First-principles data

Within HSE06, triclinic NaSbTe3O12·H2O [P1] is found to have a calculated direct gap E_g^dir of 2.11 eV and a bandgap calculated with spin–orbit coupling (SOC) of 2.09 eV.
Within HSE06, tetragonal HfBa2O4 [I4/mmm] is found to have a calculated direct gap E_g^dir of 5.07 eV, a bandgap calculated with spin–orbit coupling (SOC) of 4.85 eV, a D_calc of 7.36 g/cm3 and an energy relative to the most stable decomposition products of -11 meV atom⁻¹.
triclinic Dy15AsO24 [P1] was studied in HSE06 (remark: 4f levels left out), where its calculated direct gap E_g^dir equals 4.63 eV and its bandgap calculated with spin–orbit coupling (SOC) equals 4.59 eV.
orthorhombic Mg2AsN3 [Cmc21] was studied in HSE06, where its calculated direct gap E_g^dir equals 4.29 eV, its bandgap calculated with spin–orbit coupling (SOC) equals 4.16 eV, its D_calc equals 3.85 g/cm3 and its energy relative to the most stable decomposition products equals -87 meV atom⁻¹.
Within HSE06, rhombohedral PbSr3S4 [R-3m] is found to have a calculated direct gap E_g^dir of 2.90 eV and a bandgap calculated with spin–orbit coupling (SOC) of 2.52 eV.
Within r2SCAN+rVV10, triclinic Ga3ZnHgAs3Se2 [P1] is found to have a calculated direct gap E_g^dir of 0.84 eV.
Within HSE06, tetragonal NiGe2O6 [P42/mnm] is found to have a calculated direct gap E_g^dir of 1.63 eV and a bandgap calculated with spin–orbit coupling (SOC) of 1.62 eV.
Within HSE06, tetragonal Ta2AlO6 [P42/mnm] is found to have a calculated direct gap E_g^dir of 1.54 eV.
Within HSE06, monoclinic In2KCsF6 [Pc] is found to have a calculated direct gap E_g^dir of 4.83 eV and a bandgap calculated with spin–orbit coupling (SOC) of 4.72 eV.
orthorhombic Cr7Mg5O16 [C2221] was studied in r2SCAN, where its calculated direct gap E_g^dir equals 0.07 eV.
Within HSE06, NaErSiO4 [Pnma] (remark: 4f levels left out) is found to have a calculated direct gap E_g^dir of 6.22 eV.
tetragonal GeSi2O6 [P42/mnm] was studied in HSE06, where its calculated direct gap E_g^dir equals 5.95 eV.
Within HSE06+D3, orthorhombic AlLiKRbAs2 [Pbcm] is found to have a calculated direct gap E_g^dir of 2.63 eV, a bandgap calculated with spin–orbit coupling (SOC) of 2.54 eV, a D_calc of 3.58 g/cm3 and an energy relative to the most stable decomposition products of 1 meV atom⁻¹.
Ca2Ti5O9 [P-1] was studied in r2SCAN+U, where its calculated direct gap E_g^dir equals 0.64 eV.
rhombohedral W2Ba3O9 [R-3c] was studied in HSE06, where its calculated direct gap E_g^dir equals 5.08 eV and its bandgap calculated with spin–orbit coupling (SOC) equals 4.98 eV.
triclinic MoY2Ba3O9 [P-1] was studied in r2SCAN, where its calculated direct gap E_g^dir equals 1.91 eV.
rhombohedral HgBa2Na2Po2Te [R-3m] was studied in HSE06, where its calculated direct gap E_g^dir equals 1.74 eV.
Within HSE06, tetragonal In2Hg7Se8S2 [P-4] is found to have a calculated direct gap E_g^dir of 1.08 eV and a bandgap calculated with spin–orbit coupling (SOC) of 1.02 eV.
monoclinic HfCu2K2Te4 [C2/m] was studied in HSE06, where its calculated direct gap E_g^dir equals 0.11 eV.
monoclinic Sn5InCd5Ag12GdTe12Se12 [C2] was studied in HSE06, where its calculated direct gap E_g^dir equals 0.70 eV.
Within HSE06, rhombohedral SnInRh3S2 [R-3m] (non-spin-polarized) is found to have a calculated direct gap E_g^dir of 0.52 eV and a D_calc of 8.19 g/cm3.
tetragonal GaAsS4 [I-4] was studied in HSE06, where its calculated direct gap E_g^dir equals 3.22 eV.
rhombohedral CaPTe3 [R-3] was studied in r2SCAN+rVV10, where its calculated direct gap E_g^dir equals 1.75 eV.
TlSbO3 [P6322] was studied in HSE06, where its calculated direct gap E_g^dir equals 3.26 eV and its bandgap calculated with spin–orbit coupling (SOC) equals 3.14 eV.
Within HSE06, orthorhombic CaBa4TeO8 [Cmmm] is found to have a calculated direct gap E_g^dir of 4.28 eV.
Within HSE06+D3, tetragonal BiYO4 [P4/nbm] is found to have a calculated direct gap E_g^dir of 2.66 eV, a bandgap calculated with spin–orbit coupling (SOC) of 2.65 eV, a D_calc of 7.92 g/cm3 and an energy relative to the most stable decomposition products of 1 meV atom⁻¹.
tetragonal Al2CdSiAs4 [I-4] was studied in HSE06, where its calculated direct gap E_g^dir equals 1.63 eV and its bandgap calculated with spin–orbit coupling (SOC) equals 1.53 eV.
Within HSE06, triclinic N3H12KSn4F12 [P1] is found to have a calculated direct gap E_g^dir of 4.85 eV and a bandgap calculated with spin–orbit coupling (SOC) of 4.76 eV.
rhombohedral AuLaO2 [R-3m] was studied in HSE06, where its calculated direct gap E_g^dir equals 3.84 eV, its bandgap calculated with spin–orbit coupling (SOC) equals 3.46 eV, its D_calc equals 7.90 g/cm3 and its energy relative to the most stable decomposition products equals 26 meV atom⁻¹.
Within HSE06, HfB2O5 [Pbcn] is found to have a calculated direct gap E_g^dir of 6.91 eV.
cubic AlLiC [F-43m] was studied in HSE06, where its calculated direct gap E_g^dir equals 4.40 eV.
Within HSE06, triclinic Zn16O19H15F13 [P1] is found to have a calculated direct gap E_g^dir of 4.26 eV.